Computed values

Mo$_2$CoNi [No. 139], neutral cobalt antisite on the molybdenum site, 32-atom cell, μ$_i$ = μ$_i$(pure element) by r²SCAN+rVV10 (remark: doubtful: it includes the strain energy of another functional's geometry) -> defect formation enthalpy ΔH$_f$ 0.49 eV